RuO4 adsorbed on Ir(111), with a quarter layer of O in fcc hollows (2×2), coverage 0.98 per nm², intact | rev-vdW-DF2 (remark: a bond of the surface opens) | min. d(O–Ir), adsorbate O to surface Ir 1.97 angstrom